## zinc-blende AlP in F-43m, interstitial Zn, charge +2, no free-carrier scattering
PBEsol (partly with r²SCAN force constants) + T-matrix and Boltzmann transport results
remark: the same calculation in r2SCAN missed its lab check on dopants that give free carriers; the defect's scattering is probably a little low
concentration of defects at which the phonon thermal conductivity at 300 K falls by 10%: 5e+18 cm^-3
concentration of defects at which the phonon thermal conductivity at 300 K falls by 50%: 8e+19 cm^-3

## zinc-blende GaAs in F-43m, Ti on Ga's site, charge -1, 2 unpaired electrons, no free-carrier scattering
PBEsol (partly with r²SCAN force constants) + T-matrix and Boltzmann transport results
remark: the same calculation in r2SCAN missed its lab check on dopants that give free carriers; the defect's scattering is probably a little low; leaves out scattering by the defect's spin or reorientation; from a small supercell, whose images affect the defect strongly; the force constants are rough; sensitive to a small gap between the defect's levels
concentration of defects at which the phonon thermal conductivity at 300 K falls by 10%: 1e+19 cm^-3
concentration of defects at which the phonon thermal conductivity at 300 K falls by 50%: 2.2e+20 cm^-3

## cubic diamond (C), Mo(C), Mo relaxes away from the ideal site, net defect charge +2, phonon scattering by carriers not included
PBEsol (partly with r²SCAN force constants) + T-matrix and Boltzmann transport results
remark: the same calculation in r2SCAN missed its lab check on dopants that give free carriers; from a small supercell, whose images affect the defect strongly
concentration of defects at which the phonon thermal conductivity at 300 K falls by 10%: 8.8e+17 cm^-3
concentration of defects at which the phonon thermal conductivity at 300 K falls by 50%: 1.3e+19 cm^-3

## beta-Si3N4, P(N), 6h N site, charge -2, P relaxed off-centre, no free-carrier scattering, direction-averaged
r²SCAN + T-matrix and Boltzmann transport results
remark: this method missed its lab check on dopants that give free carriers; the defect's scattering is probably a little low; this method makes the pure crystal's conductivity far too high; a defect's relative effect may be much too large
concentration of defects at which the phonon thermal conductivity at 300 K falls by 10%: 3.6e+18 cm^-3
concentration of defects at which the phonon thermal conductivity at 300 K falls by 50%: 5.3e+19 cm^-3

## monoclinic HfO2, Cr(Hf), q = -1, 3 unpaired e⁻, directional avg., excl. free-carrier scattering
PBEsol (partly with r²SCAN force constants) + T-matrix and Boltzmann transport results
remark: the same calculation in r2SCAN missed its lab check on dopants that give free carriers; the defect's scattering is probably a little low; leaves out scattering by the defect's spin or reorientation; the host's anharmonic force constants fit less well than usual
concentration of defects at which the phonon thermal conductivity at 300 K falls by 10%: 1e+20 cm^-3

## GaSb, O(Sb), O relaxes away from the ideal site, net defect charge -1, phonon scattering by carriers not included
r²SCAN + T-matrix and Boltzmann transport results
remark: this method missed its lab check on dopants that give free carriers; the defect's scattering is probably a little low
concentration of defects at which the phonon thermal conductivity at 300 K falls by 10%: 2.8e+18 cm^-3
concentration of defects at which the phonon thermal conductivity at 300 K falls by 50%: 3.9e+19 cm^-3

## AlAs, F(i), charge state -1, free-carrier scattering neglected
r²SCAN + T-matrix and Boltzmann transport results
remark: this method missed its lab check on dopants that give free carriers; the defect's scattering is probably a little low
concentration of defects at which the phonon thermal conductivity at 300 K falls by 10%: 5.1e+18 cm^-3
concentration of defects at which the phonon thermal conductivity at 300 K falls by 50%: 7.4e+19 cm^-3

## cubic In2O3, Ni(i), charge state +4, free-carrier scattering neglected
r²SCAN + T-matrix and Boltzmann transport results
remark: this method missed its lab check on dopants that give free carriers; the defect's scattering is probably a little low
concentration of defects at which the phonon thermal conductivity at 300 K falls by 10%: 9.4e+18 cm^-3
concentration of defects at which the phonon thermal conductivity at 300 K falls by 50%: 1.6e+20 cm^-3

## ZnInGaO4 in R3m, Ba on In's site, ordered model, charge -1, no free-carrier scattering, averaged over directions
HSE06 (partly with r²SCAN force constants) + T-matrix and Boltzmann transport results
remark: the same calculation in r2SCAN missed its lab check on dopants that give free carriers; the defect's scattering is probably a little low; the real, disordered material conducts heat much less well
concentration of defects at which the phonon thermal conductivity at 300 K falls by 10%: 3.1e+19 cm^-3
concentration of defects at which the phonon thermal conductivity at 300 K falls by 50%: 8.6e+20 cm^-3